## fluorite-type In2Au, +5.4% shear deformation between [001] and [110]
HISS results
remark: doubtful
E(ε) − E(0): 5.144 meV/atom

## Ni3CoSi4 (space group R3), (11-20) biaxial strain, ε = +3%
DFT-PBEsol results
average volume per atom: 11.3 Å^3/atom

## HP1-silicon(IV) sulfide (space group P21/c)
G0W0+BSE results
binding energy of the lowest zero-momentum exciton: 0.686 eV
BSE refractive index at 589 nm: 2.207

## C4H3BrN2 (space group P21/c), at 6 GPa
HSE06+D3(BJ) results
calculated band-gap energy: 4.05 eV

## PbBa2S3 (space group P-3m1)
hybrid DFT (HSE06) results
remark: doubtful
hole effective mass mh* harmonically averaged over directions: 0.539 m0

## Ta2Sn3SSe9 (space group P3m1)
rev-vdW-DF2 results
average volume per atom: 24.1 Å^3/atom

## IrCoTa (space group Pmmm)
DFT (r2SCAN) results
near-Fermi-level density of states (DOS, window half-width ≈ 0.4 eV): 0.566 states/eV per atom

## Al2Co3 (space group P4/mmm)
LDA (VWN) results
near-Fermi-level density of states (DOS, window half-width ≈ 0.2 eV): 0.701 states/eV per atom
DOS spin polarization near EF: -33.61 %
highest spin magnetic moment among all atomic sites: 1.771 Bohr magnetons

## Au3CuNi8 (space group P-6m2)
EAM (force field) results
remark: without LO-TO splitting
highest Γ-point phonon frequency: 245 cm^-1

## CaSrBa2Li4P4 (space group C2/m), under uniaxial strain of +0.75% in the [100] direction
DFT (r2SCAN) results
remark: doubtful
electron effective mass: 0.52 m0

## Sn2Zr2Se7Te (space group Pm)
vdW-DF2 results
remark: doubtful: it includes the strain energy of another functional's geometry
E_form: -0.66 eV per atom

## CdAgSbS4 (space group C2), C2 atomic arrangement
MACE-MPA-0 (machine-learned potential) results
remark: doubtful: it relaxed to a cell whose proportions differ from the given one's by over 8%
average volume per atom: 26.7 Å^3/atom